Simulation summary

1. BaAu2SiSe4 (space group I222): DD-RSH-CAM with spin-orbit coupling calculated excess of the smallest direct bandgap over the fundamental bandgap at the DD-RSH-CAM level 0.13 eV
2. ordered Mg0.75Hg0.25Se (space group #215): DD-RSH-CAM with spin-orbit coupling calculated excess of the smallest direct bandgap over the fundamental bandgap at the DD-RSH-CAM level 0.00 eV
3. ClLi (space group #186): DD-RSH-CAM calculated excess of the smallest direct bandgap over the fundamental bandgap at the DD-RSH-CAM level 0.00 eV
4. AgAlSe4Zn2 (space group #82): DD-RSH-CAM with spin-orbit coupling calculated excess of the smallest direct bandgap over the fundamental bandgap at the DD-RSH-CAM level 0.00 eV
5. YAG (Al5O12Y3) (space group #230): DD-RSH-CAM with spin-orbit coupling calculated excess of the smallest direct bandgap over the fundamental bandgap at the DD-RSH-CAM level 0.00 eV
6. zincblende MgSe: DD-RSH-CAM with spin-orbit coupling calculated excess of the smallest direct bandgap over the fundamental bandgap at the DD-RSH-CAM level 0.00 eV
7. Hf2La2O5S2 (space group #139): DD-RSH-CAM with spin-orbit coupling calculated excess of the smallest direct bandgap over the fundamental bandgap at the DD-RSH-CAM level 0.00 eV
8. ZnBe2S3 (space group Fdd2): DD-RSH-CAM with spin-orbit coupling calculated excess of the smallest direct bandgap over the fundamental bandgap at the DD-RSH-CAM level 0.00 eV